According to DFT (LDA), the (100) surface plane of α-F2HK (5.6 Å thick film) has an electron affinity of 1.80 eV. According to DFT-PBE, a (010) film of HfO2 (about 8 Å thick, with W for the outermost Hf) has an electron affinity of 3.88 eV. At the hybrid DFT (HSE06) level, the (110) surface of γ-CuBr (space group F-43m) (4.0 Å film) shows an electron affinity of 2.75 eV. According to BLYP, the (001) surface of AgReO4 (space group I41/a) (8.5 Å film) has an electron affinity of 5.05 eV. According to DFT (r2SCAN), the (110) surface plane of B3 MgSe (8.4 Å thick film) has an electron affinity of 3.10 eV. At the DFT (LDA) level, the (001) surface plane of baddeleyite-type O2Ti (10.0 Å thick film) shows an electron affinity of 5.41 eV. In experiments on O2Ti (rutile, P42/mnm), the electron affinity is 4 eV (single crystal, derived from Au barrier height, assuming effective mass 9 m0, Au Schottky barrier). According to DFT-PBEsol, the (10-10) surface plane of SSn3Te2 (space group P-3m1) (7.5 Å thick film) has an electron affinity of 4.45 eV. At the LAK level, the (100) surface plane of ORbTl (space group P4/nmm) (12.7 Å thick film) shows an electron affinity of 2.91 eV. At the PBE+D3(BJ) level, a two-dimensional (2D) nanosheet of MoSSe (space group P6_3mc) (thickness of 2 layers) (remark: doubtful) shows an electron affinity of 3.60 eV. At the HSE06@PBE level, the (100) surface of GaPO4 (space group I-4) (9.9 Å film) shows an electron affinity of 4.73 eV. According to HSE06@PBE, the (10-10) surface plane of BrClCs2 (space group R-3m) (8.9 Å thick film) has an electron affinity of 1.75 eV. At the HSE06@PBE level, the (001) surface plane of guanajuatite (Bi2Se3) (5.7 Å thick film) shows an electron affinity of 4.40 eV.